| Compound | Space group | System | Theory | Remark | Result |
|---|---|---|---|---|---|
| the reaction Ta((CH3)3CNH)(NH)* → Ta((CH3)3CN)(NH)* + H* on N-terminated ε-TaN(10-11) | - | - | harmonic transition-state theory on r²SCAN+rVV10//rev-vdW-DF2 | the same calculation in rev-vdW-DF2 missed its lab check on barriers | log10 of the forward rate constant in s⁻¹ (200 °C) 5.7; log10 of the forward rate constant in s⁻¹ (300 °C) 6.9; log10 of the forward rate constant in s⁻¹ (400 °C) 7.8; log10 of the backward rate constant in s⁻¹ (300 °C, per site at unit coverages) -1.7 |
| two-atom system of uncharged O and Na in free space | - | for the lowest state found, signed by the polarity of the sodium end | scalar-relativistic r²SCAN | - | dipole moment (0.7 Å apart) -0.98 D; dipole moment (0.8 Å apart) -1.15 D; dipole moment (0.9 Å apart) -1.29 D; dipole moment (1 Å apart) -1.12 D; dipole moment (1.1 Å apart) 1.60 D; dipole moment (1.2 Å apart) 4.92 D |
| transition state for the gas-phase addition reaction WOCl4 + NH3 → W(NH2)(OH)Cl4 | - | on the singlet surface | ωB97X-D3(BJ) | - | H-N distance (breaking bond) 1.58 Å; H-N Mayer bond order (breaking bond) 0.20; W-N distance (forming bond) 2.15 Å; W-N Mayer bond order (forming bond) 0.81; H-O distance (forming bond) 1.06 Å; H-O Mayer bond order (forming bond) 0.70 |
| gas-phase reaction MoO2(iPr-amd)2 → MoO(iPr-amd)2 + O | - | iPr-amd: N,N'-diisopropylacetamidinato | r²SCAN-D4//PBE0-D3(BJ) | not checked against measurements; the functionals disagree widely | bond dissociation enthalpy at 298 K 572.7 kJ/mol |
| antipolar orthorhombic (Pbca) HfO2 with Y on 12.5% of the cation sites and Nb on 12.5% of the cation sites | - | stress-free, one quasi-random Hf24Y4Nb4O64 cell | HSE06 on r²SCAN+rVV10 geometries | not checked against measurements | highest filled level relative to the polar Pca21 phase's (aligned at the anions) -0.05 eV; lowest empty level relative to the polar Pca21 phase's (aligned at the anions) -0.16 eV |
| interstitial H in a non-crystalline In-Ga-Zn mixed oxide (In:Ga:Zn = 2:1:2 by moles of metal) | - | charge: -1, H–Zn bond: 1.63 Å, H–Ga bond: 1.78 Å, nearest O to H: 2.55 Å | DFT-r2SCAN | a learned potential made the glass; this method's wavenumbers just missed their lab check | highest harmonic wavenumber of H 1620 cm-1; Bader charge of H -0.44 e |
| a bilayer of α-In2Se3 (fourfold side down) on α-In2Se3 (fourfold side up) midway between AcBbA BcCaB and AcBbA CaAbC stacking | - | sites lettered from the bottom, anions in capitals, in an applied vertical field D/ε0, positive upward, atoms held fixed | rev-vdW-DF2 | not checked against measurements | energy relative to AcBbA BcCaB stacking at -2 V/nm 20.51 meV per unit cell; energy relative to AcBbA BcCaB stacking at -1 V/nm 20.49 meV per unit cell; energy relative to AcBbA BcCaB stacking at -0.4 V/nm 20.46 meV per unit cell; energy relative to AcBbA BcCaB stacking at 0 V/nm 20.43 meV per unit cell; energy relative to AcBbA BcCaB stacking at 0.4 V/nm 20.39 meV per unit cell; energy relative to AcBbA BcCaB stacking at 1 V/nm 20.32 meV per unit cell |
| gas-phase reaction Y(guan)3 → Y(guan)2 + guan | - | guan: N,N'-diisopropyl-2-dimethylamidoguanidinato | a collision-limit estimate on PBE0-D3(BJ) | not checked against measurements; the functionals disagree widely | log10 of an upper bound on the high-pressure rate constant in s⁻¹ (200 °C) -30.3; log10 of an upper bound on the high-pressure rate constant in s⁻¹ (300 °C) -21.0; log10 of an upper bound on the high-pressure rate constant in s⁻¹ (400 °C) -14.4 |
| Σ17 (223)[1-10] symmetric tilt grain boundary in CsCl-type RuAl | - | - | DFT-r2SCAN | - | shortest Al-Al distance 2.71 Å; shortest Al-Ru distance 2.41 Å; shortest Ru-Ru distance 2.30 Å |
| InGaZnO4 | P2/m | N on O's site next to Zn on Ga's site, Ga and Zn ordered in rows, charge +3, spin 1/2, on the O site with 1 Ga and 3 In at a mean 2.15 Å, about C1 symmetry, nucleus: N with 2 O at 1.34 to 1.35 Å and 1 In at 2.28 Å, part of the defect and with the most spin | DFT-HSE06 | - | isotropic ¹⁴N hyperfine coupling a 42.3 MHz; axial ¹⁴N hyperfine coupling b (A∥ = a + 2b) 38.5 MHz; quadrupole coupling eQVzz/h of ¹⁴N 4.78 MHz; field-gradient asymmetry η 0.35; net spin on the atom (in its Voronoi cell) 0.625 electrons; net s spin on the atom (in its PAW sphere) 0.022 electrons |
| gas-phase oxidative addition Pt(CH3)2(cod) + SiH4 → PtH(SiH3)(CH3)2(cod) | - | cod: 1,5-cyclooctadiene | ωB97M-V//ωB97X-D3(BJ) | this method missed its lab check on transition metals' reaction enthalpies; a species has a lower, rearranged form | reaction enthalpy at 298 K 4.3 kJ/mol; Gibbs energy of reaction at 100 °C and 1 bar 59.9 kJ/mol; Gibbs energy of reaction at 200 °C and 1 bar 75.0 kJ/mol; Gibbs energy of reaction at 300 °C and 1 bar 89.9 kJ/mol; Gibbs energy of reaction at 400 °C and 1 bar 104.7 kJ/mol |
| amorphous In-Ga-Zn oxide (In:Ga:Zn = 1:2:1) | - | O atom (neighbours Zn at 1.98 Å (which has 5 O), Ga at 2.01 Å (5 O), In at 2.18 Å (5 O), In at 2.25 Å (5 O); 2.79 Å from the defect) at an O vacancy (charge +2; the missing O was bonded to 3 In; nearest metals In at 2.3 Å, In at 2.5 Å, In at 2.7 Å, Ga at 3.3 Å and Ga at 3.9 Å), 1 eV broadening, energy scale calibrated to ZnO's measured peak | LAK with a full core hole on r²SCAN geometries | such values missed their lab check; a learned potential made the glass | peak energy of the O K-edge absorption (5th of 5 peaks) 542.8 eV |